| Formula | Symmetry | Case | Method | Relative volume change [%] |
|---|---|---|---|---|
| hexagonal MoRu | P-6m2 | under 2.5 GPa pressure | r²SCAN | -0.838 |